## Ti3Co2IrRh3Al3 [Imm2]
r2SCAN meta-GGA results
mean interatomic distance between cobalt and its 12 nearest neighbouring atoms: 2.684 Å

## GaCo5 [C2/m]
r2SCAN meta-GGA results
mean interatomic distance between cobalt and its 12 nearest neighbouring atoms: 2.516 Å